First-principles data

## amorphous SiO₂ film surface with an areal OH density of 4.1/nm², reaction [C2H3O2]* + Ru(acac)2(CO)2 → [C2H3O2]Ru(acac)2(CO)* + CO (Ru(acac)2(CO)2 = bis(acetylacetonato)dicarbonylruthenium) at a full inhibitor layer of acetic acid (bound by AcOH + OH* → C2H3O2* + H2O; 3.4 per nm²), less one molecule per cell,, 1.45 nm² cell, gas at 10 Pa
transition-state theory on rev-vdW-DF2//r2SCAN+rVV10 results
remark: not checked against measurements; an unconfirmed saddle; one patch of a glass that a learned potential made; the separated products may be too high; the slab has a lower form; with estimated vibrations
log₁₀ of the net reaction rate per surface site (s⁻¹) at 150 °C, side reactions ignored: -24.5
log₁₀ of the net reaction rate per surface site (s⁻¹) at 250 °C, side reactions ignored: -20.5
log₁₀ of the net reaction rate per surface site (s⁻¹) at 350 °C, side reactions ignored: -17.8

## amorphous Al₂O₃ film surface with an areal OH density of 7.2/nm², reaction C6H5FN* + H* → FC6H4NH2 at a full inhibitor layer of FC6H4NH2 (bound by FC6H4NH2 + OH* → C6H5NF* + H2O; 3.6 per nm²), 1.11 nm² cell
transition-state theory on HSE06-D3(BJ)//r2SCAN+rVV10 results
remark: r2SCAN+rVV10 missed its lab check on layers' densities and losses; one patch of a glass that a learned potential made; the loss may only thin the layer; the slab has a lower form
log₁₀ of the net reaction rate per surface site (s⁻¹) at 150 °C, side reactions ignored: 2.6
log₁₀ of the net reaction rate per surface site (s⁻¹) at 250 °C, side reactions ignored: 5.0
log₁₀ of the net reaction rate per surface site (s⁻¹) at 350 °C, side reactions ignored: 6.3
log₁₀ of the net reaction rate per surface site (s⁻¹) at 450 °C, side reactions ignored: 7.2

## amorphous Si3N4 with 4.3 NH2 and 4.3 NH per nm², reaction [C5H7O2]* + TiCl4 → Cl* + [C5H7O2]TiCl3 at a full inhibitor layer of acetylacetone (enol) (bound by Hacac + NH2* → C5H7O2* + NH3; 3.4 per nm²), less one molecule per cell,, 1.16 nm² cell, gas at 10 Pa
transition-state theory on r2SCAN+rVV10 results
remark: not checked against measurements; its edge-sharing tetrahedra may be unusually reactive; one patch of a glass that a learned potential made; the slab has a lower form; with estimated vibrations
log₁₀ of the net reaction rate per surface site (s⁻¹) at 150 °C, side reactions ignored: -21.3
log₁₀ of the net reaction rate per surface site (s⁻¹) at 250 °C, side reactions ignored: -17.4
log₁₀ of the net reaction rate per surface site (s⁻¹) at 350 °C, side reactions ignored: -14.8

## clean (0001) surface of ruthenium, reaction Hf(OtBu)4 → C16H35HfO4* + H* (by C-H scission; Hf(OtBu)4 = tetrakis(tert-butoxo)hafnium) at a full inhibitor layer of trimethoxy(propyl)silane (bound by Si(nPr)(OMe)3 → SiC6H15O3* + ½ H2; 1.9 per nm²), less one molecule per cell,, 1.57 nm² cell, gas at 10 Pa
transition-state theory on r2SCAN+rVV10 results
remark: not checked against measurements; assumes that the H is carried off; with estimated vibrations
log₁₀ of the net reaction rate per surface site (s⁻¹) at 150 °C, side reactions ignored: 3.2
log₁₀ of the net reaction rate per surface site (s⁻¹) at 250 °C, side reactions ignored: 1.5
log₁₀ of the net reaction rate per surface site (s⁻¹) at 350 °C, side reactions ignored: 0.4

## clean (110) surface of tungsten, reaction [C5H14NSi]* + HfI4 → I* + [C5H14NSi]HfI3* at a full inhibitor layer of (dimethylamino)trimethylsilane (bound by SiMe3(NMe2) → SiC5H14N* + ½ H2; 2.0 per nm²), 1.48 nm² cell, gas at 10 Pa
transition-state theory on rev-vdW-DF2//r2SCAN+rVV10 results
remark: not checked against measurements; the product can fall back, so it assumes a further step that takes 1 s; the top may be a constrained point on the way into the layer; with estimated vibrations
log₁₀ of the net reaction rate per surface site (s⁻¹) at 150 °C, side reactions ignored: -12.3
log₁₀ of the net reaction rate per surface site (s⁻¹) at 250 °C, side reactions ignored: -12.3
log₁₀ of the net reaction rate per surface site (s⁻¹) at 350 °C, side reactions ignored: -12.6